When B on Si's site next to Se on Si's site in diamond cubic Si (Fd-3m) (in its lowest form at each charge) is calculated with hybrid DFT (HSE06), the algebraically smallest eigenvalue of Pij, the elastic dipole tensor, in the 0 charge state (positive if the crystal expands) is -8.1 eV, the second-largest principal component of the elastic dipole tensor for charge state 0 (positive if the defect expands the lattice) is -8.1 eV and the largest principal value of the elastic dipole tensor in charge state 0 (positive for lattice expansion) is -5.7 eV.
When Cl on O's site next to Zr on Al's site in α-Al2O3 (R-3c) (in its lowest form at each charge) is calculated with DFT (r2SCAN) (remark: the pair may not be bound; not checked against measurements), the P_min (q = +2, EF at VBM), lowest principal value of the elastic dipole tensor Pij (P > 0 for expansion) is 25.5 eV, the intermediate principal component of the defect elastic dipole in charge state +2, Fermi energy at the valence-band maximum, positive for a defect that expands the host is 33.6 eV and the maximum principal elastic dipole, charge +2, EF − E_VBM = 0 (positive for expansion) is 43.3 eV.
We ran DD-r2SCAN on tellurium at the phosphorus position adjacent to a missing gallium atom (Te(P)–v(Ga)) in zinc blende gallium(III) phosphide (F-43m) (in its lowest form at each charge) (remark: not checked against measurements) and found that its P_min (q = -1, EF at VBM), lowest principal value of the elastic dipole tensor Pij (P > 0 for expansion) is -2.6 eV, its intermediate principal component of the defect elastic dipole in charge state -1, Fermi energy at the valence-band maximum, positive for a defect that expands the host is 1.4 eV and its maximum principal elastic dipole, charge -1, EF − E_VBM = 0 (positive for expansion) is 4.0 eV.
When Si on C's site next to Ti on Si's site in 4H-SiC (P63mc) (in its lowest form at each charge) is calculated with hybrid DFT (HSE06) (remark: not checked against measurements), the P_min (q = +1, EF at VBM), lowest principal value of the elastic dipole tensor Pij (P > 0 for expansion) is 5.3 eV, the intermediate principal component of the defect elastic dipole in charge state +1, Fermi energy at the valence-band maximum, positive for a defect that expands the host is 36.1 eV and the maximum principal elastic dipole, charge +1, EF − E_VBM = 0 (positive for expansion) is 36.1 eV.
We ran hybrid DFT (HSE06) on B on Be's site next to interstitial H in wurtzite BeO (P63mc) (in its lowest form at each charge) (remark: not checked against measurements) and found that its P_min (q = -2, EF at VBM), lowest principal value of the elastic dipole tensor Pij (P > 0 for expansion) is 7.3 eV, its intermediate principal component of the defect elastic dipole in charge state -2, Fermi energy at the valence-band maximum, positive for a defect that expands the host is 26.2 eV and its maximum principal elastic dipole, charge -2, EF − E_VBM = 0 (positive for expansion) is 34.3 eV.
When hafnium at the gallium position adjacent to nitrogen at the oxygen position (Hf(Ga)–N(O)) in beta-gallium(III) oxide (in its lowest form at each charge) is calculated with DFT (r2SCAN) (remark: the pair may not be bound; not checked against measurements), the P_min (q = +2, EF at VBM), lowest principal value of the elastic dipole tensor Pij (P > 0 for expansion) is -0.3 eV, the intermediate principal component of the defect elastic dipole in charge state +2, Fermi energy at the valence-band maximum, positive for a defect that expands the host is 15.7 eV and the maximum principal elastic dipole, charge +2, EF − E_VBM = 0 (positive for expansion) is 16.9 eV.
When beryllium at the aluminum position adjacent to germanium at the aluminum position (Be(Al)–Ge(Al)) in w-aluminum nitride (in its lowest form at each charge) is calculated with DD-r2SCAN (remark: the pair may not be bound; not checked against measurements), the P_min (q = -2, EF at VBM), lowest principal value of the elastic dipole tensor Pij (P > 0 for expansion) is 3.5 eV, the intermediate principal component of the defect elastic dipole in charge state -2, Fermi energy at the valence-band maximum, positive for a defect that expands the host is 10.0 eV and the maximum principal elastic dipole, charge -2, EF − E_VBM = 0 (positive for expansion) is 10.1 eV.
We ran DD-r2SCAN on arsenic at the silicon position adjacent to carbon at the oxygen position (As(Si)–C(O)) in low quartz (silicon dioxide) (in its lowest form at each charge) (remark: the supercell may bias an open shell's anisotropy; not checked against measurements) and found that its algebraically smallest eigenvalue of Pij, the elastic dipole tensor, in the 0 charge state (positive if the crystal expands) is -5.3 eV, its second-largest principal component of the elastic dipole tensor for charge state 0 (positive if the defect expands the lattice) is 7.6 eV and its largest principal value of the elastic dipole tensor in charge state 0 (positive for lattice expansion) is 15.3 eV.
When Tc on Zn's site in zincite (ZnO) (in its lowest form at each charge) is calculated with HSEsol (remark: not checked against measurements), the P_min (q = +1, EF at VBM), lowest principal value of the elastic dipole tensor Pij (P > 0 for expansion) is 4.3 eV, the intermediate principal component of the defect elastic dipole in charge state +1, Fermi energy at the valence-band maximum, positive for a defect that expands the host is 10.7 eV and the maximum principal elastic dipole, charge +1, EF − E_VBM = 0 (positive for expansion) is 14.4 eV.
We ran DFT (r2SCAN) on N on O's site next to Zn on Cu's site in Cu2O (Pn-3m) (in its lowest form at each charge) (remark: not checked against measurements) and found that its algebraically smallest eigenvalue of Pij, the elastic dipole tensor, in the 0 charge state (positive if the crystal expands) is 0.8 eV, its second-largest principal component of the elastic dipole tensor for charge state 0 (positive if the defect expands the lattice) is 0.8 eV and its largest principal value of the elastic dipole tensor in charge state 0 (positive for lattice expansion) is 1.4 eV.
When phosphorus at the selenium position (P(Se)) in zinc blende ZnSe (in its lowest form at each charge) is calculated with DFT (r2SCAN) (remark: not checked against measurements), the P_min (q = +1, EF at VBM), lowest principal value of the elastic dipole tensor Pij (P > 0 for expansion) is 1.4 eV, the intermediate principal component of the defect elastic dipole in charge state +1, Fermi energy at the valence-band maximum, positive for a defect that expands the host is 7.1 eV and the maximum principal elastic dipole, charge +1, EF − E_VBM = 0 (positive for expansion) is 10.0 eV.
We ran DFT (r2SCAN) on beryllium at the gallium position adjacent to tellurium at the arsenic position (Be(Ga)–Te(As)) in zinc blende gallium(III) arsenide (F-43m) (in its lowest form at each charge) and found that its algebraically smallest eigenvalue of Pij, the elastic dipole tensor, in the 0 charge state (positive if the crystal expands) is -0.2 eV, its second-largest principal component of the elastic dipole tensor for charge state 0 (positive if the defect expands the lattice) is -0.2 eV and its largest principal value of the elastic dipole tensor in charge state 0 (positive for lattice expansion) is 0.1 eV.
We ran hybrid DFT (HSE06) on scandium at the gallium position adjacent to fluorine in an interstitial position (Sc(Ga)–F(i)) in wurtzite gallium(III) nitride (in its lowest form at each charge) (remark: not checked against measurements) and found that its P_min (q = -1, EF at VBM), lowest principal value of the elastic dipole tensor Pij (P > 0 for expansion) is 16.4 eV, its intermediate principal component of the defect elastic dipole in charge state -1, Fermi energy at the valence-band maximum, positive for a defect that expands the host is 16.5 eV and its maximum principal elastic dipole, charge -1, EF − E_VBM = 0 (positive for expansion) is 17.2 eV.
When fluorine at the oxygen position adjacent to yttrium at the germanium position (F(O)–Y(Ge)) in α-quartz germania (in its lowest form at each charge) is calculated with hybrid DFT (HSE06) (remark: not checked against measurements), the P_min (q = -2, EF at VBM), lowest principal value of the elastic dipole tensor Pij (P > 0 for expansion) is 2.8 eV, the intermediate principal component of the defect elastic dipole in charge state -2, Fermi energy at the valence-band maximum, positive for a defect that expands the host is 3.5 eV and the maximum principal elastic dipole, charge -2, EF − E_VBM = 0 (positive for expansion) is 11.7 eV.
When scandium at the hafnium position adjacent to tungsten at the hafnium position (Sc(Hf)–W(Hf)) in HfZrO4 (HZO) (Pc) (an ordered alloy, in its lowest form at each charge) is calculated with DFT (r2SCAN) (remark: not checked against measurements), the P_min (q = +1, EF at VBM), lowest principal value of the elastic dipole tensor Pij (P > 0 for expansion) is -9.1 eV, the intermediate principal component of the defect elastic dipole in charge state +1, Fermi energy at the valence-band maximum, positive for a defect that expands the host is -5.9 eV and the maximum principal elastic dipole, charge +1, EF − E_VBM = 0 (positive for expansion) is -0.4 eV.
When tantalum at the hafnium position adjacent to hydrogen in an interstitial position (Ta(Hf)–H(i)) in monoclinic hafnia (P2_1/c) (in its lowest form at each charge) is calculated with hybrid DFT (HSE06) (remark: the pair may not be bound; not checked against measurements), the P_min (q = +2, EF at VBM), lowest principal value of the elastic dipole tensor Pij (P > 0 for expansion) is -8.7 eV, the intermediate principal component of the defect elastic dipole in charge state +2, Fermi energy at the valence-band maximum, positive for a defect that expands the host is -0.5 eV and the maximum principal elastic dipole, charge +2, EF − E_VBM = 0 (positive for expansion) is 2.0 eV.
When calcium at the yttrium position adjacent to hafnium at the yttrium position (Ca(Y)–Hf(Y)) in cubic yttria (Ia-3) (in its lowest form at each charge) is calculated with DFT (r2SCAN) (remark: not checked against measurements), the algebraically smallest eigenvalue of Pij, the elastic dipole tensor, in the 0 charge state (positive if the crystal expands) is -7.5 eV, the second-largest principal component of the elastic dipole tensor for charge state 0 (positive if the defect expands the lattice) is -6.0 eV and the largest principal value of the elastic dipole tensor in charge state 0 (positive for lattice expansion) is -4.2 eV.
When a missing antimony atom adjacent to hydrogen in an interstitial position (v(Sb)–H(i)) in zinc blende gallium antimonide (F-43m) (in its lowest form at each charge) is calculated with DD-r2SCAN (remark: not checked against measurements), the P_min (q = +2, EF at VBM), lowest principal value of the elastic dipole tensor Pij (P > 0 for expansion) is 5.3 eV, the intermediate principal component of the defect elastic dipole in charge state +2, Fermi energy at the valence-band maximum, positive for a defect that expands the host is 6.2 eV and the maximum principal elastic dipole, charge +2, EF − E_VBM = 0 (positive for expansion) is 6.2 eV.
We ran RPBE on the zinc–vacancy pair (Zn(Ag)–v(Ag)) in Ag (elemental silver) (Fm-3m) (in the lowest form on its migration path) (remark: a rival form or path lies close; the same calculation in PBEsol missed its lab check) and found that its lowest eigenvalue of the elastic dipole tensor (positive for lattice expansion) is -4.1 eV, its intermediate eigenvalue of the elastic dipole tensor (positive for lattice expansion) is -3.7 eV and its largest eigenvalue of the defect force-dipole tensor (positive when the defect expands the lattice) is -3.7 eV.
When niobium at the zirconium position adjacent to scandium at the zirconium position (Nb(Zr)–Sc(Zr)) in baddeleyite (zirconium dioxide) (in its lowest form at each charge) is calculated with DD-r2SCAN (remark: the supercell may bias an open shell's anisotropy; not checked against measurements), the P_min (q = -1, EF at VBM), lowest principal value of the elastic dipole tensor Pij (P > 0 for expansion) is -5.6 eV, the intermediate principal component of the defect elastic dipole in charge state -1, Fermi energy at the valence-band maximum, positive for a defect that expands the host is -3.1 eV and the maximum principal elastic dipole, charge -1, EF − E_VBM = 0 (positive for expansion) is 0.9 eV.
When the ruthenium–vacancy pair (Ru(Nb)–v(Nb)) in Nb (niobium metal) (Im-3m) (in the lowest form on its migration path) is calculated with DFT (PBEsol) (remark: this method missed its lab check), the lowest eigenvalue of the elastic dipole tensor (positive for lattice expansion) is -15.0 eV, the intermediate eigenvalue of the elastic dipole tensor (positive for lattice expansion) is -15.0 eV and the largest eigenvalue of the defect force-dipole tensor (positive when the defect expands the lattice) is -13.9 eV.
When F on O's site next to a vacancy of La in rhombohedral LaAlO3 (R-3c) (in its lowest form at each charge) is calculated with DD-r2SCAN (remark: rough, as the host's stress is far from linear; the supercell may bias an open shell's anisotropy; not checked against measurements), the algebraically smallest eigenvalue of Pij, the elastic dipole tensor, in the 0 charge state (positive if the crystal expands) is 0.0 eV, the second-largest principal component of the elastic dipole tensor for charge state 0 (positive if the defect expands the lattice) is 0.0 eV and the largest principal value of the elastic dipole tensor in charge state 0 (positive for lattice expansion) is 1.9 eV.
We ran hybrid DFT (HSE06) on zinc at the indium position adjacent to zirconium at the indium position (Zn(In)–Zr(In)) in bixbyite indium(III) oxide (in its lowest form at each charge) (remark: the pair may not be bound; the supercell may bias an open shell's anisotropy; not checked against measurements) and found that its P_min (q = +2, EF at VBM), lowest principal value of the elastic dipole tensor Pij (P > 0 for expansion) is -3.4 eV, its intermediate principal component of the defect elastic dipole in charge state +2, Fermi energy at the valence-band maximum, positive for a defect that expands the host is -1.7 eV and its maximum principal elastic dipole, charge +2, EF − E_VBM = 0 (positive for expansion) is 2.1 eV.
When sulfur in an interstitial position (S(i)) in sinoite (disilicon dinitride oxide) (in the lowest form on its migration path) is calculated with DFT (r2SCAN) (remark: a rival form or path lies close; not checked against measurements), the algebraically smallest eigenvalue of Pij, the elastic dipole tensor, in the 0 charge state (positive if the crystal expands) is 3.5 eV, the second-largest principal component of the elastic dipole tensor for charge state 0 (positive if the defect expands the lattice) is 6.3 eV and the largest principal value of the elastic dipole tensor in charge state 0 (positive for lattice expansion) is 7.8 eV.
We ran DD-r2SCAN on B on C's site next to Ge on C's site in C (Fd-3m) (in its lowest form at each charge) (remark: the pair may not be bound) and found that its P_min (q = -1, EF at VBM), lowest principal value of the elastic dipole tensor Pij (P > 0 for expansion) is 36.7 eV, its intermediate principal component of the defect elastic dipole in charge state -1, Fermi energy at the valence-band maximum, positive for a defect that expands the host is 36.7 eV and its maximum principal elastic dipole, charge -1, EF − E_VBM = 0 (positive for expansion) is 37.0 eV.
We ran DFT (PBEsol) on platinum in an interstitial position (Pt(i)) in CuAu-type As2GaIn (an ordered alloy, in the lowest form on its migration path) (remark: a rival form or path lies close; not checked against measurements) and found that its algebraically smallest eigenvalue of Pij, the elastic dipole tensor, in the 0 charge state (positive if the crystal expands) is 5.8 eV, its second-largest principal component of the elastic dipole tensor for charge state 0 (positive if the defect expands the lattice) is 6.7 eV and its largest principal value of the elastic dipole tensor in charge state 0 (positive for lattice expansion) is 8.6 eV.
We ran DD-r2SCAN on silicon at the aluminum position adjacent to a missing aluminum atom (Si(Al)–v(Al)) in cubic aluminum arsenide (in its lowest form at each charge) (remark: not checked against measurements) and found that its P_min (q = -2, EF at VBM), lowest principal value of the elastic dipole tensor Pij (P > 0 for expansion) is -7.6 eV, its intermediate principal component of the defect elastic dipole in charge state -2, Fermi energy at the valence-band maximum, positive for a defect that expands the host is -7.1 eV and its maximum principal elastic dipole, charge -2, EF − E_VBM = 0 (positive for expansion) is -6.3 eV.
When antimony at the tin position adjacent to a missing oxygen atom (Sb(Sn)–v(O)) in rutile stannic oxide (in its lowest form at each charge) is calculated with hybrid DFT (HSE06) (remark: not checked against measurements), the P_min (q = +1, EF at VBM), lowest principal value of the elastic dipole tensor Pij (P > 0 for expansion) is -3.3 eV, the intermediate principal component of the defect elastic dipole in charge state +1, Fermi energy at the valence-band maximum, positive for a defect that expands the host is -0.2 eV and the maximum principal elastic dipole, charge +1, EF − E_VBM = 0 (positive for expansion) is 6.9 eV.
We ran DFT (r2SCAN) on C on Si's site next to Ge on Si's site in β-Si3N4 (P63/m) (in its lowest form at each charge) (remark: not checked against measurements) and found that its algebraically smallest eigenvalue of Pij, the elastic dipole tensor, in the 0 charge state (positive if the crystal expands) is -11.8 eV, its second-largest principal component of the elastic dipole tensor for charge state 0 (positive if the defect expands the lattice) is -11.5 eV and its largest principal value of the elastic dipole tensor in charge state 0 (positive for lattice expansion) is -9.6 eV.
When interstitial Ni in MgO (Fm-3m) (in the lowest form on its migration path) is calculated with hybrid DFT (HSE06) (remark: a rival form or path lies close; the supercell may bias an open shell's anisotropy; not checked against measurements), the P_min (q = +2, EF at VBM), lowest principal value of the elastic dipole tensor Pij (P > 0 for expansion) is 22.4 eV, the intermediate principal component of the defect elastic dipole in charge state +2, Fermi energy at the valence-band maximum, positive for a defect that expands the host is 22.6 eV and the maximum principal elastic dipole, charge +2, EF − E_VBM = 0 (positive for expansion) is 28.6 eV.